Computed values

Calculations on EuIr3B (space group Fd-3m) with r²SCAN yield a shear modulus of elasticity of 14 GPa and an elastic modulus (E) of 40 GPa.

With r²SCAN, we obtain for ErAuIn (space group P-62m) (remark: 4f moments left out) a magnetization M of 0.00 μ_B/atom.

Calculations on La2Rh3Si5 (space group Ibam) with r²SCAN yield an E_f of -1.00 eV/atom.

With r2SCAN+rVV10, we obtain for AlSbO3 (space group R3m) an E_f of -2.30 eV/atom.